Calculated properties

Q: What does r2SCAN give for Be2Mn5P (I4/mcm)?
A: The formation energy is -0.23 eV/atom.

Measurements on Sb2O4 (orthorhombic, Pna21) find a formation enthalpy of -214 kcal/mol (298 K).
Task: estimate the r²SCANh result for clinocervantite (O2Sb).
Answer: formation energy -1.49 eV/atom

Q: What does PBE give for FeZn (P4/mmm)?
A: The formation energy is 0.00 eV/atom.

Task: estimate the r²SCAN+rVV10 result for LiMnTe2 (P3m1).
Answer: formation energy -0.54 eV/atom

Q: What does r²SCAN+rVV10 give for ordered TlIn0.5Al0.5Te2 (I-42m)?
A: The formation energy is -0.51 eV/atom.

Q: What does r2SCAN give for Li2SrOs2O7 (I4/mmm)?
A: The formation energy is -1.81 eV/atom.

Task: estimate the r2SCAN result for Ba3Ge5Ni (R32).
Answer: formation energy -0.60 eV/atom

Q: What does PBE give for Mg3NiO4 (Pm-3m)?
A: The formation energy is -2.19 eV/atom.

Q: What does r²SCAN+rVV10 give for CsI3Tl (Pm-3m)?
A: The formation energy is -0.98 eV/atom.

Task: estimate the PBE result for NaSbSr (P-62m).
Answer: formation energy -0.84 eV/atom

Q: What does r²SCAN+rVV10 give for CrCs2N4Si (F-43m)?
A: The formation energy is -0.75 eV/atom.

Q: What does PBE give for TiNbRu2 (P4/mmm)?
A: The formation energy is -0.46 eV/atom.

Task: estimate the r²SCAN+rVV10 result for Cl6CoLiMo (P312).
Answer: formation energy -1.35 eV/atom

Q: What does r2SCAN give for La2O9Tm4 (R-3)?
A: The formation energy is -3.77 eV/atom.

Measurements on Cl6K2Re (Fm-3m) find a formation enthalpy of -1.535 eV/atom.
Task: estimate the r²SCAN+rVV10 result for antifluorite Cl6K2Re (Fm-3m).
Answer: formation energy -1.63 eV/atom

Task: estimate the r2SCAN result for ZnAl2S4 (P-42c).
Answer: formation energy -0.94 eV/atom

Q: What does r²SCAN+rVV10 give for Cu2CoS2 (I-4m2)?
A: The formation energy is -0.23 eV/atom.

Q: What does HSE06 give for KLuO4Ti (P4/nmm)?
A: The formation energy is -3.08 eV/atom.

Task: estimate the r2SCAN result for CuIn3Ni2Th3 (P-62m).
Answer: formation energy -0.47 eV/atom

Q: What does r2SCAN give for PaPtGe (P3m1)?
A: The formation energy is -0.96 eV/atom.

Q: What does r2SCAN give for B4NbZr (Immm)?
A: The formation energy is -0.91 eV/atom.

Q: What does r2SCAN give for KAu2As4 (I4/mmm)?
A: The formation energy is -0.14 eV/atom.

Q: What does r2SCAN give for AuBaCaCl2F3 (Cmme)?
A: The formation energy is -2.97 eV/atom.

Q: What does r²SCAN+rVV10 give for Mn4S5Zn (I-4)?
A: The formation energy is -1.07 eV/atom.